DFT results

BN in the cubic F-43m structure with 1.56% of the N atoms replaced by Si (1.3×10²¹ cm⁻³), ordered neutral dopants, r2SCAN lattice parameters of the pristine host, site symmetry 3m, spin-orbit coupling neglected by LAK on r²SCAN geometries (remark: not checked against measurements) → calculated band gap Eg of the undoped host 5.527 eV
clean Ru(0001), band of the skeletal bend at N bonded to two C and two Ru (mixed with the skeletal bend at Ru bonded to N and 9 Ru; the 3rd highest in wavenumber of 3 such; one mode per cell) at the reacting site before the step NMe2* → NMe* + CH3* (earlier: NMe2 is adsorbed alone), slab model with a cell area of 1.0 nm² by r²SCAN+rVV10 → relative contribution of the named vibration to the band 43 %